Crystal  Space group  System  Functional  Remark  Result
orthorhombic chromium monoboride (021) on an orthorhombic calcium orthostannate (010) substrate, fit 4  -  -  r2SCAN+rVV10  -  shortest nearest-neighbor distance across the interface 1.84 Å; interface dipole 0.248 eV
Sr₂Nb₂O₇  Fd3̄m  (110) facet  r²SCAN  -  surface formation energy 1.22 J m-2
P63/mmc Ti2InN(0001) on Fm-3m Ba2MgWO6(110)  -  -  r2SCAN+rVV10 with HSE06 band edges  this method failed a lab check: a barrier's change between two metals on one substrate  Schottky barrier Φn 0.148 eV; Schottky barrier Φp 4.14 eV
Pnma MoO3(100) on Fm-3m ZrO2(110)  -  -  r2SCAN+rVV10 with HSE06 band edges  -  band offset VBM(MoO₃) − VBM(ZrO₂) -1.93 eV; band offset CBM(MoO₃) − CBM(ZrO₂) -3.72 eV
In0.5Ga0.5As0.6875P0.3125/In0.25Ga0.75As on In0.25Al0.75As(001)  -  -  HSE06 + spin-orbit coupling  -  band offset CBM(In₀.₂₅Ga₀.₇₅As) − CBM(In₀.₅Ga₀.₅As₀.₆₈₇₅P₀.₃₁₂₅) -0.0892 eV; band offset VBM(In₀.₅Ga₀.₅As₀.₆₈₇₅P₀.₃₁₂₅) − VBM(In₀.₂₅Ga₀.₇₅As) -0.105 eV; calculated band gap Eg of In₀.₅Ga₀.₅As₀.₆₈₇₅P₀.₃₁₂₅ 1.05 eV; calculated band gap Eg of In₀.₂₅Ga₀.₇₅As 0.860 eV
tetragonal titanium aluminide (110) on a β-YSF(101̄0) substrate  -  -  r2SCAN+rVV10  this method failed a lab check: work of separation  W_sep 0.804 J m-2
BaTi₀.₅Ge₀.₅O₃/lanthanum scandate heterojunction, strained to YScO₃ (001)  -  -  a dielectric-dependent hybrid + spin-orbit coupling  -  band offset VBM(BaTi₀.₅Ge₀.₅O₃) − VBM(LaScO₃) -0.0603 eV; calculated band gap Eg of BaTi₀.₅Ge₀.₅O₃ 4.32 eV; calculated band gap Eg of LaScO₃ 6.21 eV
R-3m CaCN2(11-20) on Fm-3m Rb2O(110), fit 3  -  -  r2SCAN+rVV10 with HSE06 band edges  -  band offset VBM(CaCN₂) − VBM(Rb₂O) -0.709 eV; band offset CBM(CaCN₂) − CBM(Rb₂O) 1.40 eV